Calculated properties

r2SCAN+U gives haydeeite (Cu3MgO6H6Cl2) (remark: the magnetic order is undecided) a maximum local moment m_max of 0.72 μB, a net magnetization of 0.18 T and a min(E_non-FM) − EFM of 0.0 meV per magnetic atom.
r2SCAN meta-GGA gives the (11-20) Re4Zr9P surface (space group P63/mmc, #194) a γ_surf of 2.0 J/m^2.
phonons alone in r2SCAN, at 300 K gives NdSb (space group Fm-3m) a r2SCAN electron mean free path at 300 K of 29.3 nm.
r2SCAN meta-GGA gives SrCaSn (space group Pnma) a compression modulus of 32 GPa.
r2SCAN meta-GGA predicts that the (10-11) surface of InZr4N3 (space group P63/mmc) has a γ_surf of 1.9 J/m^2.
r2SCAN with the gap of VASP's G0W0@r2SCAN, with independent particles predicts that TaNiO4 (space group I41md, #109) (gap: G0W0, wavelength: 193, period: 100, width: 30, height: 150) has a refractive index n of the film at 193 nm of 1.53 and an optical constant k of the film at 193 nm of 1.46.
r2SCAN meta-GGA predicts that TaOsSr2O6 (space group C2/m, #12) has a maximum local moment m_max of 0.53 μB, a net magnetization of 0.09 T, an abs((N_↑ − N_↓)/(N_↑ + N_↓)) at EF of 100 % and a min(E_non-FM) − EFM of 39 meV per magnetic atom.
r2SCAN meta-GGA predicts that Be2MgSe3 (space group Cmc21, #36) has a ρ of 3.89 g cm⁻³, an energy relative to competing phases of 33 meV/atom and an E_coh of 3.90 eV per atom.
r2SCAN+rVV10 gives B2 CdCa (space group Pm-3m, #221) an atomic volume of 27 Å3/atom.
r2SCAN meta-GGA predicts that the (110) surface of Ti4CN (space group Imma) has a work function of 3.7 eV.
r2SCAN+rVV10 gives chalcopyrite BeSiAs2 a ρ of 4.13 g cm⁻³, an energy relative to competing phases of -117 meV/atom and an E_coh of 4.00 eV per atom.
HSE06 hybrid DFT predicts that MgIn2SnAs4 (space group I-42m) has a HSE06 conduction-band complexity factor of 0.9, a HSE06 electron effective mass along the lightest direction of 0.07 m0, a largest principal electron effective mass (HSE06) of 0.07 m0, a HSE06 minimum direct CB1–CB2 splitting near the CBM of 1.15 eV, an assured electron complexity factor (HSE06) of 0.9 and an assured DOS mass md* for electrons from HSE06 of 0.06 m0.